Compound	Space group	System	Method	Result
PbAl2O4	Ama2, #40	start: r²SCAN	G0W0@r²SCAN	min. E_g^dir (G0W0, r2SCAN start) 6.33 eV; difference between the direct and fundamental band gaps (G0W0 from r2SCAN) 0.00 eV
ordered Cd0.5Zn0.5S	R32, #155	-	r²SCAN+rVV10	theoretical density 3.67 g/cm³; E_compound − E_competing phases 168 meV per atom; crystal binding energy relative to isolated atoms 3.00 eV/atom
ThGeS4	I41/a, #88	(1 0 1) face	r²SCAN+rVV10	ionization potential (IP) 6.28 eV
YFe11Si	P4/nmm, #129	-	DFT-r2SCAN	theoretical density 7.04 g/cm³; E_compound − E_competing phases 26 meV per atom; crystal binding energy relative to isolated atoms 4.74 eV/atom; total DOS at the Fermi energy 0.80 per eV per atom